Computed values

## TiZn2Te4 (Pnnm)
r2SCAN+rVV10 results
ρ: 5.95 g cm⁻³
ΔE vs. competing phases: 96 meV/atom
energy of cohesion: 3.18 eV/atom
DOS(EF): 0.14 per eV per atom

## Al3Ga3Co7Mn (R3)
DFT (r2SCAN) results
ρ: 7.74 g cm⁻³
ΔE vs. competing phases: 23 meV/atom
energy of cohesion: 4.30 eV/atom
DOS(EF): 0.29 per eV per atom

## Al2Ni (Fm-3m)
DFT (r2SCAN) results
ρ: 4.18 g cm⁻³
ΔE vs. competing phases: 91 meV/atom
energy of cohesion: 4.39 eV/atom
DOS(EF): 0.42 per eV per atom

## Cr3Al2C (P4132)
DFT (r2SCAN) results
ρ: 5.07 g cm⁻³
ΔE vs. competing phases: 81 meV/atom
energy of cohesion: 4.28 eV/atom
DOS(EF): 0.33 per eV per atom

## YNdCa2Li2F12 (P1)
r2SCAN0 results
ρ: 4.25 g cm⁻³
ΔE vs. competing phases: 21 meV/atom

## Ru2SiO6 (P21)
DFT (r2SCAN) results
ρ: 5.47 g cm⁻³
ΔE vs. competing phases: 52 meV/atom
energy of cohesion: 5.56 eV/atom
DOS(EF): 0.24 per eV per atom

## Cu3Sb2 (P3)
r2SCAN+rVV10 results
ρ: 7.56 g cm⁻³
ΔE vs. competing phases: 19 meV/atom
energy of cohesion: 3.58 eV/atom
DOS(EF): 0.22 per eV per atom

## rhombohedral iron(III) fluoride (R-3c)
r2SCAN+U results
ρ: 3.65 g cm⁻³
ΔE vs. competing phases: -275 meV/atom
lab value: density = 3.52 g/cm³ (D0_12)

## Pb2PoS (R-3m)
r2SCAN+rVV10 results
ρ: 8.72 g cm⁻³
energy of cohesion: 3.36 eV/atom

## SnGe5Si (P-1)
DFT (r2SCAN) results
ρ: 5.06 g cm⁻³
ΔE vs. competing phases: 32 meV/atom
energy of cohesion: 3.87 eV/atom

## Sr4O6S2 (P1)
DFT (r2SCAN) results
ρ: 3.95 g cm⁻³
ΔE vs. competing phases: 74 meV/atom
energy of cohesion: 5.05 eV/atom

## Ca2ScSbO6 (P21/c)
DFT (r2SCAN) results
ρ: 4.68 g cm⁻³
ΔE vs. competing phases: -54 meV/atom
energy of cohesion: 5.74 eV/atom

## Be3Ni6MnSi2 (P4/nmm)
DFT (r2SCAN) results
ρ: 6.79 g cm⁻³
ΔE vs. competing phases: 26 meV/atom
energy of cohesion: 4.80 eV/atom
DOS(EF): 0.42 per eV per atom

## Y2ZrGeTe6 (C2/m)
r2SCAN+rVV10 results
ρ: 5.63 g cm⁻³
ΔE vs. competing phases: 74 meV/atom
energy of cohesion: 4.48 eV/atom

## Fe2Pd3CuAl6 (P-3m1)
DFT (PBEsol) results
ρ: 6.99 g cm⁻³
ΔE vs. competing phases: 64 meV/atom
DOS(EF): 0.32 per eV per atom

## ScMnF6 (C2/c)
r2SCAN+U results
ρ: 3.24 g cm⁻³
ΔE vs. competing phases: 20 meV/atom